Crystal	Space group	Theory	Remark	Bulk over shear modulus	Longitudinal sound speed [km/s]	Transverse sound speed [km/s]	Mean sound speed [km/s]	Debye temperature [K]	Minimum lattice thermal conductivity [W/(m K)]
rhombohedral SrNi(CO3)2	No. 148	r2SCAN+U	-	2.67	6.18	3.09	3.46	458	1.4
monoclinic Cu2SnS2	No. 6	r2SCAN meta-GGA	-	3.12	3.35	1.59	1.79	196	0.49
hexagonal Sr3IrN3	No. 176	r2SCAN meta-GGA	metallic, and in good metals electrons carry most of the heat	1.84	4.57	2.56	2.85	316	0.75
Cu2O3	Fdd2	r2SCAN meta-GGA	-	2.13	5.70	3.06	3.42	476	1.4
tetragonal LaZn2Ga2	No. 139	r2SCAN meta-GGA	metallic, and in good metals electrons carry most of the heat	1.76	4.45	2.53	2.81	311	0.73
orthorhombic Sr2CaRh2	No. 71	r2SCAN meta-GGA	metallic, and in good metals electrons carry most of the heat	2.17	3.61	1.93	2.15	215	0.47
trigonal BaCaMg2Sn2	No. 164	r2SCAN meta-GGA	metallic, and in good metals electrons carry most of the heat	1.32	4.21	2.59	2.85	273	0.54
Cs4IrO4	C2/m	r2SCAN meta-GGA	-	2.24	2.73	1.44	1.61	165	0.37
monoclinic Cs2RbLaF6	No. 14	r2SCAN meta-GGA	-	3.10	3.11	1.48	1.66	172	0.41
orthorhombic TiGa2	No. 65	r2SCAN meta-GGA	metallic, and in good metals electrons carry most of the heat	1.55	5.65	3.33	3.69	442	1.1
La2YInO6	P21/c	r2SCAN meta-GGA	-	2.41	6.00	3.10	3.47	422	1.1
monoclinic Ca2SnIrO6	No. 14	r2SCAN meta-GGA	-	2.37	6.40	3.33	3.72	485	1.4
tetragonal Mg5Pd4In	No. 123	r2SCAN meta-GGA	metallic, and in good metals electrons carry most of the heat	2.77	4.31	2.13	2.39	276	0.72
V3CrAl2C2	P3m1	r2SCAN meta-GGA	metallic, and in good metals electrons carry most of the heat	1.26	8.38	5.21	5.74	752	2.0
orthorhombic Sr3CrN4	No. 61	r2SCAN meta-GGA	-	2.00	5.17	2.83	3.15	365	0.91
rhombohedral Pt3Au2	No. 166	r2SCAN meta-GGA	metallic, and in good metals electrons carry most of the heat	5.13	3.71	1.46	1.65	195	0.58
cubic Cs2NaCuF6	No. 225	r2SCAN meta-GGA	-	2.08	3.85	2.09	2.33	274	0.70
Be4B6O12Se	I-43m	r2SCAN meta-GGA	-	1.46	10.9	6.52	7.21	1067	3.3
Y3Cu4Ga2	C2/m	r2SCAN meta-GGA	metallic, and in good metals electrons carry most of the heat	2.34	4.54	2.37	2.65	297	0.73
orthorhombic Ni3VSe2S2	No. 35	r2SCAN meta-GGA	-	2.00	4.05	2.22	2.47	276	0.66
tetragonal protactinium diphosphide	No. 129	r2SCAN meta-GGA	metallic, and in good metals electrons carry most of the heat	1.92	5.14	2.85	3.17	351	0.83
orthorhombic Pd2PtZn4	No. 65	r2SCAN meta-GGA	metallic, and in good metals electrons carry most of the heat	3.25	4.37	2.04	2.30	276	0.76
K2AuAsS4	P21/m	r2SCAN+rVV10	-	2.20	3.01	1.60	1.79	179	0.39
HfV2H4	I41/a	r2SCAN meta-GGA	metallic, and in good metals electrons carry most of the heat	2.42	5.81	3.00	3.36	498	1.6